Simulation summary

Compound & Symmetry & Case & experiment & Method & Remark & Result \\
\hline
CrTaO4 & Cmmm & - & - & GGA-PBEsol & - & formation enthalpy -2.50 eV per atom \\
Na2Au2PbGe & Cm & neutral Na vacancy (site 2 of 2), 24-atom cell & - & GGA-PBE & - & mean density of states in a window of roughly ±0.4 eV centred on E_F 0.332 states/eV per atom \\
(11-20)-oriented ordered ZnSe0.5Te0.5 surface & P3m1 & film thickness 4.1 Å & - & PW91 & - & EA 2.74 eV \\
alpha′-Ag3In & - & neutral oxygen interstitial, indium-rich, 32 atoms/cell & - & GGA-PBE & - & energy of formation -0.60 eV \\
NbWSe4 & P-6m2 & neutral copper interstitial, -2.4% biaxial strain in the (0001) plane, 24-atom supercell & - & GFN1-xTB (tight binding) & doubtful: it relaxed to a cell whose proportions differ from the given one's by over 8% & mean density of states in a window of roughly ±0.4 eV centred on E_F 0.413 states/eV per atom \\
Si3H & P-3m1 & - & - & rev-vdW-DF2 & - & formation enthalpy 0.04 eV per atom \\
Al4In2P3As3 & Cm & - & - & B3LYP & - & computed band gap E_g 2.55 eV \\
(11-20)-oriented ordered Hg0.5Zn0.5S surface & P3m1 & film thickness 7.9 Å & - & GGA-PBE & - & E_vac − E_VBM 5.93 eV \\
CuPt-ordered Ga2PAs & R3m & Al substituting for Ga (next to 3 As and 1 P), 1 in 14 & - & GGA-PBE & - & lattice constant a 3.976 Å; unit-cell parameter c 19.49 Å; mean dopant-site bond length (CN = 4) 2.431 Å; relative change in volume per atom 0.012 % \\
ScHf3Al12 & P4mm & neutral scandium-on-hafnium antisite (site 2 of 3), 32 atoms per supercell, pure elements as reference & - & r²SCAN & doubtful: it includes the strain energy of another functional's geometry & energy of formation -0.17 eV \\
karrooite (MgTi2O5) & - & (001) surface, film thickness 10.1 Å & - & GGA-PBE & - & ⟨d_NN⟩ 1.849 Å; film thickness t from the outermost nuclear positions 9.069 Å; closest atom–atom distance 1.681 Å \\
SnS2 & - & two-dimensional crystal & - & HSE06@PBE & - & computed maximum bandgap in the neighbourhood of the Fermi energy 2.418 eV; computed highest occupied to lowest unoccupied eigenvalue gap 2.418 eV \\
TiNiSi4 & R-3m & neutral Ti-on-Si antisite (7-fold site), 24-atom cell, from the pure elements & - & WC & doubtful: it includes the strain energy of another functional's geometry & energy of formation 1.66 eV \\
matlockite (PbFCl) & P4/nmm & - & formation enthalpy -534.7 kJ/mol (298 K) & GGA-PBEsol & - & formation enthalpy -1.82 eV per atom \\
Fe2VN3 & P3m1 & - & - & GGA-PBEsol & - & mean density of states in a window of roughly ±0.4 eV centred on E_F 0.709 states/eV per atom; spin polarization near the Fermi level 11.19 %; largest on-site spin moment 0.327 μ_B \\
Fe5CoPt2Ni2 & Pmm2 & copper-for-iron substitution (next to 4 Co, 4 Fe and 4 Pt), with 20% copper & - & r²SCAN & - & mean density of states in a window of roughly ±0.4 eV centred on E_F 0.619 states/eV per atom; spin polarization near the Fermi level -55.14 %; net μ_spin per cell 15.88 μ_B; largest on-site spin moment 3.186 μ_B \\
Ag9Ga2Sn & P-3m1 & - & - & GGA-PBEsol & - & formation enthalpy -0.02 eV per atom \\
Bi2O2S & I4/mmm & N substituting for O, 1 in 10 & - & WC & - & largest on-site spin moment 0.212 μ_B \\
2H-BaCoO3 & - & - & - & GGA-PBEsol & - & formation enthalpy -1.93 eV per atom \\
Ge7Si5 & Cm & - & - & GGA-PBE & - & lattice constant a 17.33 Å; lattice parameter b 3.990 Å; unit-cell parameter c 7.983 Å \\
B11 TiAg & - & - & - & r²SCAN & - & mean density of states in a window of roughly ±0.4 eV centred on E_F 0.470 states/eV per atom \\
InVO3 & R32 & - & - & GGA-PBE & - & incompressibility 177 GPa \\
NiAs-type MnSb & - & - & ordered moment 3.3 μB (powder, for Mn, 293 K, form factor extrapolated to H = 0, neutron diffraction) & GGA-PBEsol & - & mean density of states in a window of roughly ±0.2 eV centred on E_F 0.611 states/eV per atom; spin polarization near the Fermi level -5.85 %; largest on-site spin moment 3.159 μ_B \\
Ge2BiSbS5 & Cm & - & - & GGA-PBEsol & - & computed band gap E_g 0.32 eV \\